Calculated properties

crystal & symmetry & functional & atomic volume [Å3/atom] \\
\hline
MgCdZnHgS4 & I-4 & r²SCAN & 23 \\
AsGa5N4 & R3m & GGA-PBEsol & 13 \\